Compound  Space group  System  Theory  Remark  Result
monoclinic hafnium(IV) oxide  -  pair made of Hf-site Ba and Hf-site Ti, lowest-energy configuration for each charge state  r2SCAN  the supercell may bias an open shell's anisotropy; not checked against measurements  biaxial strain coefficient of the formation energy ((001) plane, tensile strain positive) in charge state -3, Fermi energy at the valence-band maximum -381 meV/%; dE^f/dε under [100] uniaxial tension, charge state -3, E$_F$ = E$_V$ -244 meV/%
monoclinic ZrO2  P21/c  N on O's site next to N on O's site, in its lowest form at each charge  r2SCAN  the spin is unsure; the supercell may bias an open shell's anisotropy; not checked against measurements  biaxial strain coefficient of the formation energy ((001) plane, tensile strain positive) in charge state +2, Fermi energy at the valence-band maximum -37 meV/%; dE^f/dε under [100] uniaxial tension, charge state +2, E$_F$ = E$_V$ 7 meV/%
α-quartz silicon(IV) oxide  P3$_2$21, No. 154  pair made of Si-site Ge and a F interstitial, lowest-energy configuration for each charge state  r2SCAN  the supercell may bias an open shell's anisotropy; not checked against measurements  rate of change of formation energy with (001) in-plane biaxial tensile strain at charge 0 -34 meV/%; minimum ∂E$_{form}$/∂ε over orientations, uniaxial tension along [100] with lateral relaxation, charge state 0 -14 meV/%; strain derivative of the defect formation energy for uniaxial stress along [100] (tensile strain positive), charge state 0, maximum over defect orientations -14 meV/%
rutile tin(IV) oxide  P4$_2$/mnm, No. 136  pair made of O-site F and Sn-site Zn, lowest-energy configuration for each charge state  HSEsol  the supercell may bias an open shell's anisotropy; not checked against measurements  rate of change of formation energy with (001) in-plane biaxial tensile strain at charge 0 -48 meV/%; formation energy change per unit tensile strain under [100] uniaxial stress, defect charge 0 -9 meV/%
ordered Hf$_{0.5}$Zr$_{0.5}$O$_2$  Pc, No. 7  pair made of O-site F and Hf-site Ta, ordered phase of the alloy, minimum-energy defect configuration at each q  HSE06  the pair may not be bound; the supercell may bias an open shell's anisotropy; not checked against measurements  biaxial strain coefficient of the formation energy ((001) plane, tensile strain positive) in charge state +1, Fermi energy at the valence-band maximum 25 meV/%; dE^f/dε under [100] uniaxial tension, charge state +1, E$_F$ = E$_V$ -5 meV/%
sapphire (aluminum(III) oxide)  -  pair made of Al-site Y and Al-site Y, lowest-energy configuration for each charge state  r2SCAN  the supercell may bias an open shell's anisotropy; not checked against measurements  biaxial strain coefficient of the formation energy ((001) plane, tensile strain positive) in charge state -1, Fermi energy at the valence-band maximum -969 meV/%; strain derivative of the defect formation energy for uniaxial stress along [100] (tensile strain positive), charge state -1, E$_F$ at the VBM, minimum over defect orientations -397 meV/%; max ∂E$_{form}$/∂ε for [100] uniaxial stress, tension positive, maximum taken over orientations, charge state q = -1, ε$_F$ = VBM -285 meV/%
C-type yttrium sesquioxide  -  pair made of O-site F and Y-site Si, lowest-energy configuration for each charge state  HSE06  the supercell may bias an open shell's anisotropy; not checked against measurements  lowest (most negative or least positive) strain derivative of the formation energy among defect orientations, (001) biaxial tension, charge state -1, Fermi level at the valence band maximum -98 meV/%; maximum dE_f/dε over defect orientations for biaxial tensile strain in the (001) plane, q = -1, E$_F$ at the VBM -10 meV/%; strain derivative of the defect formation energy for uniaxial stress along [110] (tensile strain positive), charge state -1, E$_F$ at the VBM, minimum over defect orientations -75 meV/%; max ∂E$_{form}$/∂ε for [110] uniaxial stress, tension positive, maximum taken over orientations, charge state q = -1, ε$_F$ = VBM 47 meV/%
tetragonal germanium(IV) oxide  -  pair made of Ge-site Al and Ge-site Al, lowest-energy configuration for each charge state  DD-r2SCAN  the supercell may bias an open shell's anisotropy; not checked against measurements  rate of change of formation energy with (001) in-plane biaxial tensile strain at charge 0 -36 meV/%; formation energy change per unit tensile strain under [100] uniaxial stress, defect charge 0 -9 meV/%
hexagonal lanthanum sesquioxide  -  pair made of O-site F and an O vacancy, lowest-energy configuration for each charge state  r2SCAN  the supercell may bias an open shell's anisotropy; not checked against measurements  biaxial strain coefficient of the formation energy ((001) plane, tensile strain positive) in charge state -1, Fermi energy at the valence-band maximum -125 meV/%; strain derivative of the defect formation energy for uniaxial stress along [100] (tensile strain positive), charge state -1, E$_F$ at the VBM, minimum over defect orientations -32 meV/%; max ∂E$_{form}$/∂ε for [100] uniaxial stress, tension positive, maximum taken over orientations, charge state q = -1, ε$_F$ = VBM -8 meV/%
rhombohedral lanthanum aluminium oxide  -  pair made of Al-site Si and an O vacancy, lowest-energy configuration for each charge state  HSE06  rough, as the host's stress is far from linear; the pair may not be bound; the supercell may bias an open shell's anisotropy; not checked against measurements  biaxial strain coefficient of the formation energy ((001) plane, tensile strain positive) in charge state +2, Fermi energy at the valence-band maximum 85 meV/%; strain derivative of the defect formation energy for uniaxial stress along [100] (tensile strain positive), charge state +2, E$_F$ at the VBM, minimum over defect orientations -13 meV/%; max ∂E$_{form}$/∂ε for [100] uniaxial stress, tension positive, maximum taken over orientations, charge state q = +2, ε$_F$ = VBM 36 meV/%
monoclinic gallium sesquioxide  -  pair made of Ga-site Fe and Ga-site Sn, lowest-energy configuration for each charge state  DD-r2SCAN  the supercell may bias an open shell's anisotropy; not checked against measurements  rate of change of formation energy with (001) in-plane biaxial tensile strain at charge 0 -199 meV/%; formation energy change per unit tensile strain under [100] uniaxial stress, defect charge 0 -32 meV/%
bixbyite scandium sesquioxide  -  pair made of Sc-site Mg and O-site N, lowest-energy configuration for each charge state  DD-r2SCAN  the supercell may bias an open shell's anisotropy; not checked against measurements  lowest (most negative or least positive) strain derivative of the formation energy among defect orientations, (001) biaxial tension, charge state +3, Fermi level at the valence band maximum -120 meV/%; maximum dE_f/dε over defect orientations for biaxial tensile strain in the (001) plane, q = +3, E$_F$ at the VBM -79 meV/%; strain derivative of the defect formation energy for uniaxial stress along [110] (tensile strain positive), charge state +3, E$_F$ at the VBM, minimum over defect orientations -82 meV/%; max ∂E$_{form}$/∂ε for [110] uniaxial stress, tension positive, maximum taken over orientations, charge state q = +3, ε$_F$ = VBM -13 meV/%
β-trisilicon tetranitride  -  pair made of Si-site Al and Si-site B, lowest-energy configuration for each charge state  DD-r2SCAN  the supercell may bias an open shell's anisotropy; not checked against measurements  biaxial strain coefficient of the formation energy ((001) plane, tensile strain positive) in charge state -1, Fermi energy at the valence-band maximum 23 meV/%; strain derivative of the defect formation energy for uniaxial stress along [100] (tensile strain positive), charge state -1, E$_F$ at the VBM, minimum over defect orientations -10 meV/%; max ∂E$_{form}$/∂ε for [100] uniaxial stress, tension positive, maximum taken over orientations, charge state q = -1, ε$_F$ = VBM 30 meV/%